Task: estimate the HSE06 on r²SCAN geometries result for an O atom (neighbours In at 2.05 Å (which has 6 O), In at 2.05 Å (4 O), In at 2.14 Å (7 O), Ga at 2.25 Å (5 O); 3.05 Å from the defect) at an O vacancy (charge +1; the missing O was bonded to 3 In; nearest metals In at 2.0 Å, In at 2.0 Å, In at 2.4 Å, Ga at 3.2 Å and In at 3.5 Å) in a-InGaO (In:Ga = 1:1) (remark: a learned potential made the glass; this form is never the stable one in HSE06).
Answer: l = 0 component of the spin population in the atom's PAW augmentation sphere 0.007 electrons and α minus β p-electron population in the atom's PAW sphere 0.050 electrons

Task: estimate the LDA result for t-phase Hf₀.₅Zr₀.₅O₂ (P42/nmc) with 3.12% Ca (cation-site basis) and 1.56% compensating O vacancies (O-site basis) (clamped to the polar phase's (111) plane at -3% biaxial strain, in its own lowest orientation, one quasi-random Zr16Hf15CaO63 cell) (remark: the same calculation in r2SCAN+rVV10 missed its lab check; the tetragonal cell is distorted, and is tetragonal only on average).
Answer: mean static dielectric constant at fixed strain 22.5, static relative permittivity perpendicular to the film plane, strain held fixed, 4-fold axis inclined about 55° to the normal 20.8, ε_min^S (static, smallest principal value) 17.2, intermediate principal static dielectric constant at constant strain 23.4 and greatest principal value of the static relative permittivity tensor at zero strain change 26.8